DFT results

Formula	Case	Method	Remark	Polarization reversal barrier [meV per formula unit]
Pca2₁ Hf$_{0.5}$Zr$_{0.5}$O$_2$ with Y on 9.38% and V on 9.38% of the cation sites	stress-free, one quasi-random Hf13Zr13Y3V3O64 cell, lowest unconstrained path found for polarization reversal in 32 formula units	DFT-LDA	not checked against measurements; the polar phase is strongly distorted; the path passes a structure below both polar states	15.2